Q: What does PBEsol give for Si: silicon with 2 C, 1 Ge and 1 H added, and 1 Si removed, in charge state −1, structure 99f99c?
A: The ΔE vs. initial structure is 0.85 eV.